Crystal  Space group  Case  Method  avg. 1NN radial relaxation around the defect (+ outward, − inward) [Å]  Largest displacement magnitude among host-lattice atoms [Å]
ZnSiAs₂  I2₁2₁2₁, No. 24  neutral Zn-on-Si antisite defect, (100) biaxial strain ε = -1% (indexed on the ordered crystal's axes), 32 atoms per cell  GGA-PBEsol  0.046  0.105
L12-ordered AgCu₃  -  neutral Cu-on-Ag antisite defect, 32-atom supercell  r²SCAN  -0.062  0.062